Relaxed structures from a DFT study of an As vacancy near the interface of Al2O3 on cation-terminated In0.5Ga0.5As(001)

They can include metastable forms and reference structures, such as a clean host or a free molecule. Learned potentials proposed many of the starting structures, and made any amorphous part.

A periodic cell (Al58As47Ga28H2In28O98, charge -1), relaxed in r2SCAN:
261
Lattice="11.849 0 0 0 11.7451 0 0.4268 0.5867 31.418" pbc="T T T"
In 6.513 5.639 0.027
In 0.459 0.136 0.057
Ga 9.091 3.152 0.106
O 7.87 10.604 0.127
Ga 2.652 3.336 0.261
In 11.433 6.602 0.278
In 6.131 0.071 0.463
Ga 2.896 9.187 0.851
Ga 8.967 9.283 0.852
As 4.372 4.757 1.543
As 7.643 1.826 1.668
As 10.246 4.724 1.677
As 1.664 1.687 1.84
As 1.539 7.489 1.84
As 7.519 7.484 1.76
As 10.538 10.793 1.89
As 4.412 10.641 2.012
In 5.916 3.277 3.106
Ga 9.011 0.374 3.246
In 11.882 3.232 3.16
Ga 3.087 6.102 3.22
Ga 8.87 6.09 3.266
In 5.982 8.976 3.313
In 0.065 9.13 3.339
Ga 2.992 0.356 3.413
As 4.447 1.805 4.742
As 10.29 1.848 4.746
As 7.51 4.643 4.72
As 1.668 4.66 4.671
As 10.281 7.586 4.702
As 7.617 10.557 4.654
As 4.317 7.604 4.766
As 1.671 10.558 4.82
In 6.011 0.25 6.185
In 11.873 0.32 6.207
Ga 3.024 3.227 6.19
Ga 8.902 3.237 6.229
In 5.955 6.138 6.213
In 11.917 6.149 6.178
Ga 8.935 9.084 6.17
Ga 2.999 9.084 6.277
As 10.284 10.554 7.646
As 7.561 1.745 7.693
As 1.658 1.77 7.661
As 4.363 4.672 7.684
As 10.296 4.695 7.669
As 1.623 7.613 7.713
As 7.556 7.636 7.654
As 4.391 10.558 7.687
Ga 3 0.281 9.144
Ga 8.937 0.268 9.142
Ga 8.921 6.166 9.134
In 5.954 3.209 9.184
In 11.913 3.236 9.156
Ga 2.998 6.118 9.163
In 5.945 9.056 9.177
In 11.857 9.11 9.173
As 4.35 1.73 10.644
As 10.321 1.74 10.598
As 7.541 4.725 10.63
As 4.332 7.581 10.633
As 10.299 7.579 10.622
As 7.563 10.541 10.595
As 1.598 10.612 10.622
As 1.636 4.694 10.659
Ga 8.984 3.256 12.031
Ga 8.911 9.048 12.047
In 5.994 0.271 12.092
Ga 2.972 3.181 12.13
Ga 2.84 8.998 12.055
In 11.895 0.344 12.188
In 5.913 6.145 12.186
In 11.967 6.236 12.186
As 4.307 10.475 13.381
As 7.673 1.762 13.472
As 10.274 10.491 13.505
As 4.335 4.587 13.639
As 10.35 4.668 13.564
As 7.583 7.598 13.585
As 1.587 1.887 13.724
As 1.769 7.535 13.7
In 5.87 9.068 14.921
Ga 2.998 11.927 14.85
Ga 8.985 12.005 14.931
In 6.046 3.111 14.977
Ga 8.978 6.088 15.045
In 11.813 8.946 14.955
In 11.836 3.415 15.384
Ga 3.488 5.119 15.944
As 4.586 1.354 16.3
As 1.616 10.519 16.299
As 7.411 10.713 16.299
As 4.472 7.379 16.423
As 7.662 4.516 16.533
As 10.39 1.516 16.564
As 10.371 7.438 16.603
In 0.628 5.642 17.55
Ga 8.789 9.109 17.481
Ga 3.291 2.921 17.553
Ga 2.869 8.803 17.555
In 6.481 6.455 17.818
In 0.564 0.436 18.03
Ga 8.899 2.804 18.004
O 1.445 7.62 18.118
In 6.13 0.349 18.313
O 1.693 2.265 18.404
O 7.466 8.15 18.448
O 7.865 1.496 18.937
O 4.479 3.284 18.946
H 9.659 3.702 19.02
O 3.176 9.831 18.991
O 8.8 10.2 19.096
O 3.53 5.986 19.453
O 4.35 0.677 19.598
O 0.772 4.712 19.57
Al 0.893 8.246 19.64
O 5.894 10.338 19.739
Al 4.714 4.799 19.774
O 6.204 5.785 19.82
Al 7.322 9.322 19.781
O 11.353 9.282 19.821
Al 1.227 3.036 19.934
O 11.736 11.749 19.957
Al 4.131 10.728 20.1
Al 10.214 10.697 20.103
Al 4.418 2.209 20.566
O 11.793 7.07 20.624
Al 8.061 1.488 20.745
O 11.572 2.553 20.747
O 2.234 8.249 20.836
O 6.317 2.187 20.919
Al 3.182 6.798 20.907
O 2.645 2.953 21.001
O 9.651 0.556 21.084
Al 0.502 5.527 21.108
O 7.234 8.231 21.222
O 4.814 4.013 21.377
Al 6.259 6.719 21.353
Al 10.918 8.442 21.44
O 8.612 3.123 21.479
O 9.541 9.688 21.487
Al 11.508 0.883 21.592
O 3.248 10.583 21.752
Al 10.357 3.3 21.864
Al 6.754 3.7 21.904
O 2.167 5.635 21.866
O 4.598 6.952 21.949
O 7.419 11.938 21.927
O 10.995 4.945 22.125
O 4.341 1.184 22.179
Al 2.17 9.231 22.33
O 1.319 0.934 22.363
Al 3.115 4.09 22.377
O 6.974 5.454 22.374
O 9.853 7.452 22.504
O 0.353 9.115 22.51
Al 6.035 1.096 22.592
Al 8.451 8.617 22.553
Al 9.049 11.481 22.776
Al 2.916 12.05 22.818
O 10.922 11.49 23.024
O 11.076 2.351 23.188
O 6.57 2.713 23.357
Al 10.329 6.032 23.416
O 1.658 3.767 23.569
O 2.876 8.102 23.552
O 4.183 4.781 23.661
O 8.562 10.006 23.73
Al 1.115 2.073 23.757
Al 3.834 6.585 23.756
Al 11.88 10.291 23.817
O 8.896 1.186 23.92
O 7.594 7.722 23.878
Al 7.339 6.006 24.041
O 1.864 10.383 24.018
O 9.009 5.206 24.222
O 2.84 1.295 24.343
O 6.219 0.474 24.37
O 11.778 6.372 24.396
Al 7.392 1.783 24.579
Al 1.218 5.121 24.691
O 5.279 6.822 24.731
Al 10.365 1.696 24.849
Al 2.437 8.996 25.02
Al 8.192 8.968 25.137
O 12.137 1.471 25.198
Al 5.07 4.703 25.212
O 6.842 4.818 25.245
O 2.655 5.966 25.221
O 11.063 9.592 25.216
O 6.374 9.571 25.418
O 9.498 7.608 25.567
O 10.279 3.374 25.747
Al 8.58 4.157 25.692
Al 11.428 7.793 25.669
Al 3.725 1.496 25.865
O 4.65 3.068 25.944
Al 5.42 8.173 25.884
Al 6.105 11.257 25.852
O 7.868 2.537 26.05
O 1.278 8.339 26.153
O 3.75 8.786 26.161
O 9.786 0.52 26.254
O 1.065 4.326 26.28
O 4.603 11.843 26.54
O 8.621 9.732 26.718
Al 10.319 10.53 26.685
Al 0.768 1.078 26.817
O 4.559 5.392 26.891
Al 2.646 5.138 26.99
O 11.179 6.594 27.031
O 12.125 11.204 27.049
O 2.422 1.522 27.109
Al 11.449 3.692 27.066
Al 9.413 6.673 27.054
O 6.606 7.492 27.073
O 8.773 5.054 27.242
O 6.973 12.078 27.207
Al 8.495 1.292 27.346
Al 2.624 8.137 27.547
Al 4.882 3.695 27.71
O 11.575 2.096 27.848
O 1.948 6.491 27.95
Al 7.659 8.854 28.045
Al 5.625 6.354 28.111
O 3.127 3.846 28.19
O 10.854 9.473 28.208
O 6.304 4.634 28.446
Al 12.143 6.236 28.432
O 4.193 7.605 28.363
Al 5.437 12.15 28.35
O 4.934 2.131 28.46
O 8.848 2.683 28.52
O 8.892 7.475 28.472
O 6.094 9.723 28.464
Al 12.235 10.45 28.609
Al 3.099 1.993 28.746
Al 8.046 4.235 28.707
O 11.781 4.522 28.665
O 1.986 9.559 28.657
O 9.25 12.068 28.811
O 3.734 11.935 29.142
Al 10.563 1.451 29.206
Al 5.202 8.581 29.427
Al 10.021 8.495 29.461
O 8.47 9.52 29.524
O 6.176 7.115 29.746
O 11.467 7.205 29.674
Al 3.041 10.501 29.748
O 11.761 11.806 29.706
Al 8.084 11.177 29.781
O 6.532 12.06 29.829
O 1.734 2.164 29.906
Al 0.647 3.565 30.012
O 8.331 4.758 30.429
O 10.899 2.708 30.557
O 4.178 9.394 30.577
H 4.117 3.281 30.7
O 1.487 4.682 31.068
O 10.459 8.81 31.192
O 2.135 10.799 31.227

A periodic cell (Al58As47Ga28H2In28O98, net moment 1 μB), relaxed in r2SCAN:
261
Lattice="11.849 0 0 0 11.7451 0 0.4268 0.5867 31.418" pbc="T T T"
In 6.514 5.647 0.015
In 0.468 0.133 0.053
Ga 9.09 3.155 0.101
O 7.875 10.604 0.135
Ga 2.662 3.335 0.254
In 11.433 6.606 0.27
In 6.135 0.07 0.472
Ga 2.901 9.177 0.84
Ga 8.975 9.283 0.854
As 4.386 4.751 1.534
As 7.654 1.823 1.667
As 10.256 4.721 1.669
As 1.683 1.679 1.831
As 1.548 7.477 1.831
As 7.531 7.477 1.753
As 10.554 10.788 1.887
As 4.418 10.627 2.006
In 0.047 3.223 3.139
In 5.928 3.273 3.098
Ga 9.028 0.37 3.237
Ga 3.102 6.092 3.208
Ga 8.882 6.082 3.256
In 5.996 8.967 3.3
In 0.081 9.12 3.328
Ga 3.007 0.346 3.404
As 7.64 10.541 4.641
As 4.465 1.791 4.733
As 10.314 1.839 4.737
As 1.688 4.638 4.657
As 7.526 4.633 4.714
As 10.298 7.574 4.693
As 4.338 7.592 4.756
As 1.689 10.546 4.811
In 6.04 0.238 6.162
In 11.893 0.306 6.192
Ga 3.039 3.207 6.178
Ga 8.925 3.227 6.211
In 0.087 6.125 6.15
In 5.977 6.131 6.201
Ga 8.958 9.072 6.158
Ga 3.027 9.075 6.257
As 10.309 10.54 7.642
As 1.676 1.745 7.662
As 7.595 1.724 7.674
As 4.385 4.656 7.666
As 10.32 4.679 7.656
As 1.65 7.591 7.679
As 7.584 7.622 7.65
As 4.424 10.546 7.671
Ga 3.04 0.261 9.128
Ga 8.969 0.257 9.134
In 5.989 3.193 9.143
In 11.911 3.2 9.142
Ga 3.014 6.102 9.126
Ga 8.954 6.15 9.119
In 11.892 9.077 9.136
In 5.981 9.056 9.16
As 4.387 1.735 10.619
As 10.34 1.712 10.623
As 1.655 4.67 10.623
As 7.589 4.684 10.603
As 4.386 7.529 10.601
As 10.337 7.567 10.612
As 1.654 10.546 10.595
As 7.594 10.537 10.594
Ga 2.971 8.98 12.007
Ga 8.945 9.038 12.029
In 6.035 0.296 12.069
In 11.969 0.293 12.138
Ga 2.997 3.182 12.087
Ga 8.992 3.234 12.059
In 5.969 6.09 12.14
In 11.921 6.108 12.145
As 4.361 10.47 13.353
As 7.611 1.821 13.53
As 7.628 7.557 13.538
As 10.339 10.476 13.468
As 4.33 4.611 13.633
As 10.371 4.61 13.627
As 1.632 7.606 13.641
As 1.65 1.838 13.66
Ga 9.062 0.31 14.841
In 5.98 9.106 14.843
Ga 3.011 11.882 14.81
In 5.979 3.204 15.109
Ga 3.047 6.149 15.103
Ga 9.047 6.135 15.062
In 11.693 8.931 15.11
In 11.983 3.339 15.374
As 7.641 10.607 16.161
As 4.675 1.221 16.291
As 1.563 10.561 16.275
As 4.547 7.585 16.404
As 10.38 1.544 16.54
As 7.702 4.546 16.547
As 10.424 7.317 16.746
Ga 2.892 8.96 17.522
Ga 8.847 9.013 17.501
In 1.835 5.569 17.741
In 6.479 6.46 17.776
In 0.392 0.362 18.048
Ga 8.934 2.837 18.021
O 1.559 7.706 18.108
In 6.482 11.925 18.083
Ga 3.469 1.869 18.167
O 7.381 8.2 18.423
O 1.66 2.008 18.576
O 7.903 1.507 18.942
O 4.419 3.241 18.987
O 3.259 9.936 18.957
H 9.685 3.714 19.051
O 8.759 10.216 19.079
O 3.426 5.925 19.395
O 4.086 0.806 19.63
O 0.895 4.631 19.569
Al 0.854 8.226 19.597
O 5.922 10.517 19.709
Al 4.677 4.76 19.755
O 6.104 5.823 19.771
O 11.297 9.235 19.766
Al 7.281 9.359 19.772
Al 1.231 2.949 20.012
O 11.695 11.682 20.007
Al 10.171 10.667 20.118
Al 4.129 10.83 20.105
O 11.805 7.036 20.595
Al 4.429 2.254 20.711
Al 8.036 1.47 20.76
O 11.539 2.522 20.761
O 2.226 8.265 20.774
O 6.301 2.176 20.94
Al 3.139 6.798 20.886
O 9.615 0.541 21.103
O 2.644 2.936 21.096
Al 0.495 5.482 21.065
O 7.181 8.256 21.201
Al 6.23 6.722 21.326
O 4.808 4.034 21.388
Al 10.904 8.404 21.411
O 8.59 3.112 21.487
O 9.525 9.643 21.464
Al 11.475 0.855 21.616
O 3.245 10.586 21.735
Al 10.337 3.282 21.877
Al 6.769 3.69 21.923
O 2.151 5.64 21.854
O 4.565 6.936 21.894
O 7.402 11.923 21.949
O 10.99 4.926 22.096
O 4.357 1.123 22.21
O 6.968 5.461 22.338
Al 2.159 9.231 22.287
O 1.297 0.924 22.373
Al 3.073 4.115 22.421
O 9.833 7.422 22.471
Al 8.437 8.61 22.535
O 0.339 9.111 22.469
Al 6.041 1.068 22.649
Al 9.025 11.497 22.808
Al 2.887 12.02 22.847
O 10.894 11.477 23.031
O 11.059 2.344 23.201
O 6.557 2.708 23.376
Al 10.325 6.016 23.393
O 2.859 8.105 23.517
O 1.627 3.78 23.586
O 4.169 4.789 23.669
O 8.556 9.996 23.716
Al 1.102 2.075 23.765
Al 3.806 6.59 23.77
Al 11.865 10.275 23.796
O 8.88 1.2 23.939
O 7.585 7.719 23.856
Al 7.34 6.005 24.015
O 1.858 10.39 23.98
O 9.003 5.19 24.194
O 2.831 1.304 24.346
O 6.227 0.472 24.402
O 11.759 6.373 24.383
Al 7.38 1.795 24.617
Al 1.193 5.133 24.709
O 5.265 6.838 24.711
Al 10.356 1.705 24.87
Al 2.428 8.999 24.993
Al 8.183 8.963 25.128
O 12.13 1.478 25.207
Al 5.07 4.701 25.212
O 6.839 4.827 25.225
O 2.636 5.984 25.213
O 11.054 9.589 25.201
O 6.372 9.57 25.409
O 9.483 7.604 25.556
Al 8.58 4.169 25.691
Al 11.414 7.795 25.66
O 10.278 3.386 25.752
Al 3.722 1.495 25.873
O 4.655 3.066 25.94
Al 5.411 8.177 25.879
Al 6.106 11.247 25.879
O 7.865 2.557 26.074
O 1.269 8.345 26.127
O 3.74 8.797 26.133
O 9.778 0.528 26.262
O 1.06 4.337 26.293
O 4.6 11.842 26.547
O 8.617 9.738 26.705
Al 10.315 10.534 26.679
Al 0.766 1.082 26.824
O 4.554 5.395 26.876
Al 2.644 5.145 26.996
O 11.172 6.601 27.024
O 12.12 11.205 27.038
O 2.419 1.527 27.113
Al 11.444 3.698 27.078
Al 9.405 6.682 27.052
O 6.608 7.493 27.057
O 8.766 5.065 27.238
O 6.973 12.087 27.219
Al 8.494 1.3 27.366
Al 2.618 8.148 27.528
Al 4.881 3.697 27.709
O 11.572 2.1 27.851
O 1.943 6.505 27.941
Al 7.657 8.863 28.037
Al 5.627 6.359 28.098
O 3.129 3.853 28.189
O 10.847 9.478 28.198
O 4.195 7.615 28.33
O 6.301 4.64 28.436
Al 12.139 6.245 28.427
O 6.087 9.73 28.441
Al 5.435 12.154 28.363
O 4.933 2.135 28.461
O 8.852 2.694 28.529
O 8.887 7.484 28.468
O 1.984 9.565 28.64
Al 12.232 10.452 28.6
Al 8.044 4.243 28.706
O 11.778 4.532 28.672
Al 3.098 1.997 28.751
O 9.251 12.078 28.822
O 3.731 11.941 29.149
Al 10.569 1.454 29.215
Al 5.198 8.586 29.407
Al 10.017 8.502 29.457
O 8.463 9.528 29.517
O 6.168 7.121 29.733
O 11.464 7.215 29.667
Al 3.036 10.502 29.741
O 11.768 11.808 29.7
Al 8.087 11.184 29.79
O 6.531 12.057 29.838
O 1.732 2.17 29.906
Al 0.647 3.572 30.019
O 8.328 4.765 30.427
O 10.902 2.711 30.561
O 4.175 9.391 30.562
H 4.121 3.282 30.688
O 1.494 4.685 31.073
O 10.46 8.816 31.185
O 2.132 10.788 31.223

A periodic cell (Al58As47Ga28H2In28O98, charge +1), relaxed in r2SCAN:
261
Lattice="11.849 0 0 0 11.7451 0 0.4268 0.5867 31.418" pbc="T T T"
In 6.533 5.636 0.024
In 0.473 0.119 0.062
Ga 9.104 3.143 0.107
O 7.894 10.604 0.136
Ga 2.672 3.317 0.246
In 11.437 6.612 0.279
In 6.146 0.064 0.465
Ga 2.919 9.172 0.859
Ga 8.988 9.283 0.859
As 4.395 4.741 1.526
As 7.663 1.815 1.666
As 10.271 4.716 1.67
As 1.696 1.67 1.833
As 1.56 7.469 1.834
As 7.548 7.472 1.755
As 10.566 10.783 1.894
As 4.437 10.627 2.012
In 0.067 3.223 3.127
In 5.939 3.269 3.086
Ga 9.038 0.369 3.231
Ga 3.116 6.082 3.196
Ga 8.897 6.075 3.252
In 6.013 8.963 3.293
In 0.098 9.115 3.324
Ga 3.022 0.345 3.401
As 7.655 10.539 4.634
As 4.481 1.793 4.729
As 10.329 1.844 4.722
As 1.705 4.635 4.653
As 7.537 4.627 4.706
As 4.347 7.587 4.74
As 10.313 7.571 4.686
As 1.704 10.543 4.805
In 6.057 0.24 6.142
In 0.106 6.127 6.134
Ga 8.975 9.071 6.139
In 11.905 0.311 6.164
Ga 3.058 3.208 6.167
Ga 8.941 3.226 6.192
In 5.985 6.13 6.175
Ga 3.043 9.07 6.237
As 1.689 1.745 7.641
As 10.334 4.684 7.639
As 7.589 7.624 7.622
As 4.442 10.54 7.645
As 10.324 10.548 7.62
As 7.62 1.72 7.657
As 4.403 4.659 7.659
As 1.667 7.592 7.669
Ga 3.06 0.259 9.081
Ga 8.985 0.252 9.112
In 6.022 3.197 9.112
In 11.932 3.209 9.11
Ga 3.028 6.104 9.108
Ga 8.957 6.158 9.076
In 6.003 9.062 9.131
In 11.914 9.096 9.101
As 4.428 1.708 10.561
As 10.358 1.715 10.593
As 1.662 4.678 10.603
As 7.62 4.688 10.583
As 4.412 7.541 10.577
As 10.308 7.616 10.556
As 7.608 10.537 10.59
As 1.673 10.564 10.568
Ga 3.055 3.162 11.99
Ga 9.012 3.221 12.027
In 11.873 6.157 12.042
Ga 2.999 9.005 11.959
Ga 8.95 9.054 12.036
In 6.055 0.294 12.055
In 11.98 0.302 12.103
In 6.003 6.104 12.103
As 4.394 10.457 13.354
As 7.62 1.835 13.516
As 4.359 4.598 13.528
As 1.626 7.612 13.529
As 10.339 10.515 13.479
As 1.708 1.838 13.572
As 10.413 4.608 13.569
As 7.653 7.547 13.575
Ga 3.062 11.922 14.763
Ga 9.123 0.41 14.861
Ga 2.682 5.819 14.917
In 5.894 8.988 14.883
Ga 8.969 5.963 15.013
In 11.837 9.029 15.022
In 5.971 3.227 15.06
In 0.548 3.702 15.159
As 7.622 10.632 16.112
As 4.657 1.287 16.301
As 4.327 7.366 16.321
As 1.584 10.692 16.276
As 10.505 1.872 16.381
As 7.615 4.582 16.588
As 10.338 7.423 16.597
Ga 2.856 8.95 17.38
Ga 8.755 9.079 17.535
In 6.315 6.492 17.81
In 0.29 0.58 17.975
Ga 8.95 2.893 17.994
In 6.477 11.975 18.053
Ga 3.426 1.974 18.162
O 1.466 7.945 18.194
O 7.289 8.238 18.395
O 1.618 2.169 18.531
In 11.929 6.397 18.471
O 7.955 1.519 18.908
O 4.446 3.259 19.01
H 9.667 3.799 19.036
O 2.861 9.966 19.053
O 8.737 10.206 19.112
O 3.433 5.992 19.501
O 3.98 0.823 19.602
Al 1.371 9.027 19.581
O 5.76 10.465 19.631
O 0.708 4.734 19.667
Al 4.624 4.799 19.793
O 6.106 5.82 19.805
Al 7.195 9.371 19.781
O 11.511 9.352 19.852
O 11.677 11.792 19.93
Al 1.18 3.055 20.003
Al 10.205 10.687 20.132
Al 4.001 10.862 20.095
O 11.67 6.965 20.525
Al 8.044 1.485 20.745
Al 4.42 2.277 20.691
O 11.513 2.571 20.78
O 6.302 2.171 20.908
O 2.234 8.289 20.934
Al 3.123 6.806 20.962
O 9.617 0.533 21.106
O 2.606 3.012 21.068
Al 0.458 5.527 21.25
O 7.168 8.267 21.197
O 4.8 4.021 21.415
Al 6.212 6.725 21.365
Al 10.995 8.397 21.385
O 9.581 9.586 21.407
O 8.585 3.116 21.489
Al 11.47 0.9 21.624
O 3.195 10.608 21.749
Al 10.317 3.307 21.928
Al 6.744 3.696 21.923
O 7.397 11.907 21.908
O 2.118 5.677 21.957
O 4.559 6.943 21.976
O 4.351 1.137 22.174
O 10.965 4.93 22.238
O 1.297 0.95 22.366
O 6.948 5.457 22.367
Al 2.178 9.24 22.447
Al 3.065 4.122 22.45
O 9.892 7.439 22.497
Al 8.486 8.591 22.509
O 0.361 9.069 22.54
Al 6.04 1.058 22.625
Al 9.027 11.504 22.806
Al 2.886 12.066 22.837
O 10.906 11.454 23.001
O 11.05 2.312 23.204
O 6.55 2.686 23.359
Al 10.286 6.065 23.503
O 1.619 3.775 23.61
O 2.906 8.121 23.627
O 4.168 4.777 23.702
O 8.582 9.988 23.682
Al 1.09 2.074 23.784
Al 3.832 6.585 23.821
O 7.613 7.714 23.835
Al 11.847 10.26 23.824
O 8.873 1.19 23.936
O 1.851 10.378 24.035
Al 7.271 6.016 24.06
O 8.959 5.203 24.243
O 2.832 1.308 24.345
O 11.776 6.385 24.431
O 6.223 12.195 24.378
Al 7.367 1.781 24.612
Al 1.199 5.133 24.741
O 5.319 6.829 24.727
Al 10.344 1.693 24.891
Al 2.44 9.015 25.089
Al 8.201 8.956 25.106
O 12.122 1.455 25.215
Al 5.058 4.643 25.243
O 6.815 4.786 25.246
O 11.053 9.582 25.233
O 2.649 5.97 25.252
O 6.384 9.553 25.398
O 9.501 7.581 25.547
Al 8.559 4.154 25.706
Al 11.433 7.795 25.703
O 10.27 3.374 25.758
Al 3.716 1.467 25.884
Al 5.428 8.17 25.904
Al 6.105 11.229 25.865
O 4.652 3.025 25.962
O 7.861 2.531 26.072
O 1.276 8.344 26.196
O 3.76 8.775 26.207
O 9.773 0.512 26.262
O 1.059 4.318 26.313
O 4.593 11.807 26.531
O 8.618 9.713 26.7
Al 10.309 10.523 26.705
Al 0.759 1.064 26.837
O 4.557 5.364 26.897
Al 2.645 5.119 27.027
O 11.171 6.584 27.046
O 2.415 1.5 27.119
Al 11.435 3.683 27.09
Al 9.405 6.662 27.053
O 6.606 7.472 27.078
O 12.119 11.189 27.061
O 6.968 12.064 27.208
O 8.759 5.046 27.253
Al 8.486 1.28 27.369
Al 2.626 8.112 27.591
Al 4.884 3.668 27.737
O 11.564 2.082 27.859
O 1.94 6.471 27.978
Al 7.654 8.843 28.039
Al 5.629 6.334 28.124
O 3.13 3.82 28.209
O 10.843 9.461 28.211
O 4.194 7.568 28.39
O 6.074 9.711 28.433
Al 5.437 12.111 28.364
O 4.936 2.096 28.468
O 8.843 2.67 28.537
O 6.299 4.615 28.465
Al 12.132 6.219 28.451
O 8.888 7.471 28.465
Al 12.231 10.429 28.621
Al 8.045 4.223 28.723
O 11.769 4.508 28.687
O 1.98 9.536 28.681
Al 3.101 1.962 28.759
O 9.255 12.05 28.812
O 3.731 11.908 29.145
Al 10.566 1.431 29.224
Al 5.21 8.568 29.429
Al 10.012 8.483 29.464
O 8.453 9.506 29.524
O 6.201 7.114 29.744
O 11.452 7.194 29.683
O 11.762 11.787 29.717
Al 3.041 10.479 29.764
Al 8.096 11.165 29.794
O 6.538 12.029 29.837
O 1.734 2.141 29.914
Al 0.651 3.547 30.025
O 8.341 4.752 30.438
O 10.904 2.689 30.571
O 4.192 9.381 30.583
H 4.137 3.259 30.691
O 1.502 4.66 31.073
O 10.468 8.817 31.187
O 2.147 10.781 31.247
